DFT results

Crystal; Theory; Remark; Dissociation enthalpy ΔH at 298 K [kJ/mol]; Reaction entropy at 298 K and 1 bar [J/(mol K)]
gas-phase reaction [Ga(OEt)]2 → 2 Ga(OEt); PBE0-D3(BJ); not checked against measurements; 121.3; 186